Calculated properties

formula & system & method & remark & ⟨ICOHP⟩ of S–Al bonds, added S bound to 2 Al [eV] & mean ICOBI per S–Al bond, added S with 2 Al neighbors \\
\hline
initially bare α-Al2O3(1-102), after replacing 1.6 O per nm² by S & 1.22 nm² cell & r²SCAN+rVV10 & from a provisional projection & -5.97 & 0.77 \\